aqueous conversion of [Fe(C2H8N2)2(H2O)2]³⁺ (octahedral, doublet, ligand bound by 4 amine N) to [Fe(C2H9N2)2(OH)2(H2O)2]³⁺ (octahedral, sextet, ligand bound by 2 amine N, protonated at amine N ×2), balanced by liquid water; ligand, in any protonation state: ethylenediamine by ωB97M-V/SMD//B3LYP-D4 with no outer waters (remark: not checked against measurements) → ΔG° at 25 °C -6.9 kJ/mol
adsorbed cyclo[CH2CH2CH2CH2CHCH] on the Si-terminated tetragonal MoSi2(112) surface by rev-vdW-DF2 (remark: this method missed its lab check on binding energies) → ΔG_ads (harmonic approximation, 200 °C, 10 Pa) 0.11 eV, ΔG_ads (harmonic approximation, 300 °C, 10 Pa) 0.39 eV, ΔG_ads (harmonic approximation, 400 °C, 10 Pa) 0.66 eV